Calculated properties

Compound, System, Functional, Zero-point energy correction [eV]
gaseous GeH3(OSiMe3), name: (trimethylsiloxy)germane, ωB97X-D3(BJ), 3.809